We ran DFT (PBEsol) on α-quartz SiO2 (under biaxial strain of -0.5% in the (0001) plane) and found that its calculated band gap is 5.76 eV. Measurements on unstrained SiO2 (quartz, P3121) find a band gap of 9.3 eV (single crystal, 298 K, indirect).

We ran PET-MAD-S 1.6 (machine-learned potential) on LiNbS3 (R3c) (-1.5% biaxial strain in the (0001) plane) and found that its volume is 19.0 Å³ per atom.